First-principles data

Y2La2O (P4/mmm) was studied in r2SCAN meta-GGA, where its (ρλ)_c equals 13.31 10⁻¹⁶ Ω m².